{"formula": "tetragonal As2O5", "case": "Si dopant on an As site (Si_As), 4a (0.72, 0.72, 0)", "xc": "r²SCAN with HSE06 band edges", "remark": "further charges may be stable", "(0/-1) level relative to the valence band maximum [eV]": 1.28, "(0/-1) level's depth below the conduction band minimum [eV]": 2.41}
{"formula": "ordered Mg0.8Hg0.2S", "sg": "R3m", "case": "S-on-Hg antisite defect (S_Hg)", "xc": "r²SCAN with HSE06 band edges", "remark": "further charges may be stable", "(+2/+1) level relative to the valence band maximum [eV]": 0.14, "(+2/+1) level's depth below the conduction band minimum [eV]": 2.15, "(+1/0) level relative to the valence band maximum [eV]": 0.66, "(+1/0) level's depth below the conduction band minimum [eV]": 1.63, "(0/-2) level relative to the valence band maximum [eV]": 1.52, "(0/-2) level's depth below the conduction band minimum [eV]": 0.76}
{"formula": "K2GeSe3", "sg": "P-1", "case": "Br dopant on a Se site (Br_Se), 2i site at (0.37, 0.81, 0.92)", "xc": "HSE06", "(+1/0) level relative to the valence band maximum [eV]": 1.64, "(+1/0) level's depth below the conduction band minimum [eV]": 1.02, "(0/-1) level relative to the valence band maximum [eV]": 1.71, "(0/-1) level's depth below the conduction band minimum [eV]": 0.96}
{"formula": "akimotoite (MgSiO3)", "sg": "R-3", "case": "F on O's site", "xc": "r²SCAN with HSE06 band edges", "(+1/-1) level relative to the valence band maximum [eV]": 6.87, "(+1/-1) level's depth below the conduction band minimum [eV]": 1.26}